compound & symmetry & method & mean density of states in a window of roughly ±0.4 eV centred on E$_{F}$ [states/eV per atom] \\
\hline
tetragonal Ni$_{3}$RhLa$_{2}$Si$_{4}$ & P$\bar{4}$m2 & WC & 0.586 \\